First-principles data

cubic BaZrO3 (Pm-3m), (100) surface / DFT-r2SCAN (remark: from the mean of two faces 1.6 eV apart) / electron affinity Eea calculated with a semilocal XC functional: 1.09 eV / semi-local DFT ionization potential (IP): 4.81 eV
Cu2ZnSiTeSe3 (Cm), (221) surface / r2SCAN+rVV10 (remark: a learned potential puts a cut that couldn't be used 0.08 J/m² lower) / electron affinity Eea calculated with a semilocal XC functional: 4.19 eV / semi-local DFT ionization potential (IP): 5.03 eV
monoclinic FeSb3O7(001) slab (P2_1, monoclinic) / r2SCAN+rVV10 (remark: a learned potential puts a cut that couldn't be used 0.06 J/m² lower) / electron affinity Eea calculated with a semilocal XC functional: 3.62 eV / semi-local DFT ionization potential (IP): 4.93 eV
chalcopyrite zinc germanium phosphide(110) slab / r2SCAN+rVV10 / electron affinity Eea calculated with a semilocal XC functional: 4.05 eV / semi-local DFT ionization potential (IP): 5.43 eV [expt.: ZnGeP2 (I-42d): electron affinity 3.58 eV]
alpha-alumina(0001) slab / r2SCAN+rVV10 (remark: about 0.6 eV more on a face of like energy) / electron affinity Eea calculated with a semilocal XC functional: -0.45 eV / semi-local DFT ionization potential (IP): 6.69 eV [expt.: Al2O3 (amorphous): electron affinity 3 eV]
monoclinic TmAuW2O8(010) slab (P2/c, monoclinic) / DFT-r2SCAN (remark: 4f levels left out) / electron affinity Eea calculated with a semilocal XC functional: 5.05 eV / semi-local DFT ionization potential (IP): 7.17 eV
orthorhombic MgTe2O5(001) slab (Pbcn, orthorhombic) / r2SCAN+rVV10 / electron affinity Eea calculated with a semilocal XC functional: 2.00 eV / semi-local DFT ionization potential (IP): 4.69 eV
CaYAlO4 (I4mm), (100) surface / r2SCAN+rVV10 / electron affinity Eea calculated with a semilocal XC functional: 1.03 eV / semi-local DFT ionization potential (IP): 5.07 eV
orthorhombic calcium zirconate(010) slab (Pnma, orthorhombic) / r2SCAN+rVV10 (remark: from the mean of two faces 1.3 eV apart; about 1.2 eV more on a face of like energy) / electron affinity Eea calculated with a semilocal XC functional: 1.09 eV / semi-local DFT ionization potential (IP): 5.68 eV
triclinic ZnNi9O10(2-21) slab (P-1, triclinic) / r2SCAN+U+rVV10 / electron affinity Eea calculated with a semilocal XC functional: 2.04 eV / semi-local DFT ionization potential (IP): 5.10 eV
orthorhombic lead(II) oxide(100) slab / r2SCAN+rVV10 / electron affinity Eea calculated with a semilocal XC functional: 2.78 eV / semi-local DFT ionization potential (IP): 5.14 eV
chalcopyrite silver gallium telluride(110) slab / r2SCAN+rVV10 / electron affinity Eea calculated with a semilocal XC functional: 4.16 eV / semi-local DFT ionization potential (IP): 5.08 eV
LaGaOS2 (Pbcm), (111) surface / r2SCAN+rVV10 (remark: about 0.5 eV less on a face of like energy) / electron affinity Eea calculated with a semilocal XC functional: 3.57 eV / semi-local DFT ionization potential (IP): 5.87 eV
double perovskite calcium orthotellurate(10-2) slab / r2SCAN+rVV10 (remark: about 1.8 eV more on a face of like energy) / electron affinity Eea calculated with a semilocal XC functional: 0.49 eV / semi-local DFT ionization potential (IP): 4.93 eV
orthorhombic KNdCdTe3(010) slab (Cmcm, orthorhombic) / r2SCAN+rVV10 (remark: 4f levels left out) / electron affinity Eea calculated with a semilocal XC functional: 2.22 eV / semi-local DFT ionization potential (IP): 3.75 eV
Ag2ZnSnSe3S (Cm), (11-2) surface / r2SCAN+rVV10 (remark: a learned potential puts a cut that couldn't be used 0.09 J/m² lower) / electron affinity Eea calculated with a semilocal XC functional: 5.09 eV / semi-local DFT ionization potential (IP): 5.38 eV